T′-Nd2CuO4 (space group I4/mmm, no. 139) by r2SCAN (remark: 4f moments left out) => magnetic moment 0.0 μB per atom
PbSbF7 (space group P-1) by r2SCAN => shear modulus 15 GPa, Young's modulus 38 GPa
TlBa6Lu2Ta3O18 (space group P-3), (0001) surface by r2SCAN (remark: may be polar) => surface energy 1.4 J/m²
Na2Ca(O2)2 (space group I-42d) by HSE06 => computed band gap 4.3 eV
tetragonal CuMgHgInTe4 (space group I-4, no. 82) by HSE06 => computed band gap 1.3 eV
tetragonal MgTaAl2(001) slab (space group P4/mmm, no. 123) by r2SCAN => work function 3.1 eV
trigonal Nb7Pb2C6 (space group P-3m1, no. 164) by r2SCAN => formation energy -0.5 eV per atom
orthorhombic Tl2MoO6 (space group Aea2, no. 41) by HSE06 => computed band gap 1.4 eV
monoclinic Li2MgB4C4(100) slab (space group P2/c, no. 13) by HSE06, as a correction to r²SCAN+rVV10 => ionisation energy by HSE06 1.45 eV, electron affinity by HSE06 -0.46 eV
tetragonal LaCoGe3 (space group I4mm, no. 107) by r2SCAN => density 7.43 g/cm³, energy above competing phases -45 meV/atom, cohesive energy 4.63 eV/atom, states at Fermi level 0.35 per eV per atom
tetragonal La2ON(210) slab (space group P4/mmm, no. 123) by r2SCAN => surface energy 1.0 J/m²
monoclinic ordered LiBaSr0.5Ca0.5SiN3 (space group C2/c, no. 15) by DD-r²SCANH with spin-orbit coupling => computed band gap 3.3 eV
monoclinic KBa3ZnTa3N8 (space group P21/c, no. 14) by a learned potential, on a structure that the potential relaxed and DFT didn't => volume by a learned potential, on a structure that it relaxed and DFT didn't 17.83 Å³ per atom, formation energy by a learned potential, on a structure that it relaxed and DFT didn't -1.020 eV per atom, energy above rivals by a learned potential, on a structure that it relaxed and DFT didn't 0.0 meV per atom
BaLaCu4 (space group P6/mmm), (10-13) surface by r2SCAN => surface energy 0.8 J/m²
tetragonal ordered In0.5Ga0.5As (space group P-4m2, no. 115) by HSE06 => computed band gap 0.7 eV; vs observed: In0.5Ga0.5As (alloy): band gap 0.8 eV (polycrystal, 100 K, direct, n = 5e16 to 2.5e18 cm-3, photoconductivity)
rhombohedral ZnAl(0001) slab (space group R-3m, no. 166), slab: large by r2SCAN => adsorption energy of Cl by r2SCAN -1.26 eV